Calculated properties

*CFO → *CF + *O over Ru(0001)
functional: harmonic transition-state theory on RPBE//rev-vdW-DF2
log10 of the forward rate constant in s⁻¹ (200 °C): -0.8
log10 of the forward rate constant in s⁻¹ (300 °C): 1.6
log10 of the forward rate constant in s⁻¹ (400 °C): 3.2
log10 of the backward rate constant in s⁻¹ (300 °C, per site at unit coverages): -4.5

the gas-phase ion-pair formation e⁻ + InCl2(NSi2H6) → InCl(NSi2H6)⁺ + Cl⁻ + e⁻
functional: CCSD(T)//ωB97X-D3(BJ)
remark: not checked against measurements
thermochemical threshold energy at 0 K: 7.67 eV

the reaction Al(Me-amd)I* → AlI* + Me-amd* on Al-terminated θ-CuAl2(001), Me-amd: N,N'-dimethylacetamidinate
functional: rev-vdW-DF2
remark: this method missed its lab check
activation barrier from the adsorbed reactant: 0.47 eV

ZnInGaO4 in R3m, interstitial K, in the growth that favours it most, with chemical potentials relative to the elements of -1.24 eV for K
functional: r²SCAN with HSE06 band edges + a hydrogenic model with r²SCAN's band mass
remark: a lower state may be missing; not checked against measurements
formation energy with Fermi level at valence band top (charge 0): 4.52 eV

(B, F) co-doped anatase TiO2 (1 B_Ti + 1 F_O in 8 f.u.), most favorable arrangement found, P1 symmetry, no external stress, a ≤ b in the ideal anatase frame
functional: GGA-PBEsol
remark: the same calculation in PBEsol on the r2SCAN+rVV10 structure missed its lab check
optical permittivity along a: 5.95
optical permittivity along b: 5.59
optical permittivity along c: 5.71

gas-phase ion-pair dissociation e⁻ + GeHI2 → GeI2⁺ + H⁻ + e⁻
functional: r²SCAN-D4//ωB97X-D3(BJ)
remark: not checked against measurements
thermochemical threshold energy at 0 K: 9.71 eV

rutile tin dioxide, aluminum-on-tin substitution (AlSn), charge +1, spin 1, about C1 symmetry, nucleus: Sn with 6 O at 2.06 to 2.11 Å, 3.64 Å from the atom with the most spin, mean of 2 alike
functional: PBEsol on HSE06 geometries
remark: not a gapped ground state in this method
net spin on the atom (in its Voronoi cell): -0.001 electrons

zirconium trialuminide (Al3Zr) in I4/mmm, No. 139, zirconium antisite on the aluminum site (ZrAl), Al 4c site, D0_23 structure
functional: LAK + defect scattering theory
remark: not checked against measurements
residual resistivity in the dilute limit (averaged over directions): 46.5 μΩ cm per at.%

the gas-phase dissociative ionization e⁻ + SnH2(NH2) → SnH2 + NH2⁺ + 2 e⁻
functional: r²SCAN-D4//ωB97X-D3(BJ)
remark: not checked against measurements
thermochemical threshold energy at 0 K: 13.23 eV

wurtzite gallium nitride in P6_3mc, No. 186, palladium-on-gallium substitution (PdGa), N↑ − N↓ equivalent to 2 μB at q = -1 and 1 μB at q = -2
functional: HSE06 hybrid DFT
remark: such barriers missed their lab check, and real ones can be far lower
classical capture barrier from the configuration-coordinate curves (electron capture at charge -1): 0.04 eV
Marcus capture barrier (electron capture at charge -1): 0.04 eV

Ru2Al3 in I4/mmm, No. 139, magnesium-on-aluminum substitution (MgAl), Al 2a site
functional: LAK + defect scattering theory
remark: not checked against measurements
residual resistivity in the dilute limit (averaged over directions): 2.18 μΩ cm per at.%

an O vacancy near the interface of amorphous Al2O3 on bixbyite In2O3(001), 0.1 Å into the bixbyite In2O3 from interface 2, total charge 0, reaction: the O vacancy + H2 → 2 H on its cations
functional: r2SCAN meta-GGA
remark: one path at one site in one model; may include a change elsewhere in the stack; more than one step, with one saddle converged; only H's modes are counted; not checked against measurements
zero-point correction to the forward barrier (with hydrogen): -0.145 eV
zero-point correction to the forward barrier (with deuterium): -0.102 eV
zero-point correction to the reverse barrier (with hydrogen): -0.076 eV
zero-point correction to the reverse barrier (with deuterium): -0.054 eV
zero-point correction to the reaction energy (with hydrogen): -0.069 eV
zero-point correction to the reaction energy (with deuterium): -0.049 eV